Computed values

- ordered PbSn2Se1.5Te1.5 (space group P2/m): PBEsol lattice constant a 7.532 Å, lattice constant b 4.365 Å, lattice constant c 10.72 Å, density 7.111 g/cm³, mean distance to the nearest neighbour 3.040 Å, β of the conventional cell 90.12 °
- IrNiSi2 (space group Pmc21): LDA (remark: doubtful: it includes the strain energy of another functional's geometry) formation energy -0.64 eV/atom
- LuF3 (lutetium(III) fluoride) (space group P-3m1), (10-10) face, 10.1 Å thick film: HSE06@PBE electron affinity 1.85 eV
- GaAlAs2 (space group Cm), Si substituting for Ga (site 2 of 2), 1 in 9: r²SCAN substitution energy 1.87 eV
- PtNiCuAl3 (space group R3m): r²SCAN lattice constant a 4.027 Å, lattice constant c 20.22 Å
- PtSeTe (space group P3m1): r2SCAN+rVV10 density of states within about 0.4 eV of the Fermi level 0.285 states/eV per atom
- MnFe2Ni9 (space group P4/mmm): revTPSS density of states within about 0.4 eV of the Fermi level 0.705 states/eV per atom, spin polarisation near the Fermi level -39.65 %, largest spin moment on one atom 3.384 μB
- CdSnAs2 (cadmium tin diarsenide) (space group R-3m): RPBE density of states within about 0.4 eV of the Fermi level 0.500 states/eV per atom
- ordered FeSe0.5Te0.5 (space group P4mm), 2D sheet, layer number N = 1: LDA (remark: doubtful) work function 4.42 eV
- LaSnPb2 (space group P4/mmm): PBE volume 29.9 Å³/atom
- D023 ZrAl3 (space group I4/mmm), neutral Zr-on-Al antisite (site 1 of 3), 40-atom cell: PBEsol density of states within about 0.4 eV of the Fermi level 0.370 states/eV per atom
- Hf4PtS8Se2 (space group Cm): PBE+D3(BJ) formation energy -1.34 eV/atom
- (11-20)-oriented MoRu surface (space group P-6m2), 6.9 Å thick film: PET-MAD-S 1.6 (machine-learned potential) surface energy 2.90 J/m2
- (110)-oriented Nb2Cr2CN surface (space group P4mm), 6.4 Å thick film: PBE (remark: doubtful) density of states within about 0.2 eV of the Fermi level 0.632 states/eV per atom
- Sb2SeTe2 (space group R3m), 2D sheet, layer number N = 1: PBE+D3(BJ) (remark: doubtful) electron affinity 4.55 eV
- ordered Cd0.5Zn0.5O (space group P3m1), point defect Zn(Cd)^0, 36-atom supercell, referenced to the pure elements: PBE (remark: doubtful: it includes the strain energy of another functional's geometry) formation energy -1.32 eV
- Ir (iridium), (111)-cut slab, ≈11-Å-thick layer: r²SCAN density of states within about 0.2 eV of the Fermi level 1.067 states/eV per atom
- ordered Si0.5Sn0.5 (space group P3m1), point defect Sn(i)^0, 36-atom simulation cell, Si-rich chemical potentials: MACE-MPA-0 (machine-learned potential) formation energy 1.67 eV
- Mo (space group Im-3m), (110) surface, 11.1 Å film: MEAM (force field) surface energy 2.84 J/m2 [observed: Mo (Im-3m): mean surface energy 2.6 J/m²]
- ordered Pb3Sn2Se0.5S1.5Te3 (space group C2): PBEsol calculated band gap 0.00 eV
- HfO2 (space group P42/nmc), (100) surface, 3.6 Å film: PBEsol distance between the film's outermost nuclei 1.870 Å
- Ge2BiSb3Te8 (space group Cm): PBEsol (remark: doubtful: it includes the strain energy of another functional's geometry) formation energy -0.11 eV/atom
- ZrSiO4 (zirconium(IV) silicate) (space group I41/amd), (110) face, 7.0 Å thick film: LDA ionization potential 8.08 eV
- (110)-oriented ordered Sc0.5In0.5N surface (space group P4/mmm), 11.4 Å thick film: PBE0 (remark: doubtful: the step to a band edge, which was taken from another method's bands, may not hold here) ionization potential 4.52 eV
- (110)-oriented Si3Ge2C3 surface (space group Fmm2), 4.7 Å thick film: PBE (remark: doubtful: the gap is so narrow that the bands may be crossed or inverted) calculated band gap 0.12 eV
- CsRbO6Cl2 (space group R3m): LDA electron effective mass 1.69 m_e
- (010)-oriented ordered Hf0.5Zr0.5S2 surface (space group P21/m), 5.6 Å thick film: PBEsol mean distance to the nearest neighbour 2.477 Å, distance between the film's outermost nuclei 4.321 Å, shortest distance between two atoms 2.409 Å
- (110)-oriented Li4CaN2 surface (space group I41/amd), 5.3 Å thick film: PBEsol mean distance to the nearest neighbour 1.984 Å, distance between the film's outermost nuclei 5.220 Å, shortest distance between two atoms 1.813 Å
- L12 NiPt3: LDA density of states within about 0.4 eV of the Fermi level 1.479 states/eV per atom, spin polarisation near the Fermi level -23.06 %, largest spin moment on one atom 0.608 μB
- TiSiO4 (titanium orthosilicate) (space group P2), point defect V(Ti)^0 (site 2 of 3), 36-atom supercell, referenced to the pure elements: PBEsol (remark: doubtful: it includes the strain energy of another functional's geometry) formation energy 15.04 eV
- SrVN2 (space group P21/c), (010) surface, 3.7 Å film: SevenNet-l3i5 (machine-learned potential) surface energy 0.71 J/m2
- TiSi (titanium monosilicide) (space group Cmmm), point defect V(Si)^0, 32-atom simulation cell, Ti-rich chemical potentials: PBEsol formation energy 1.04 eV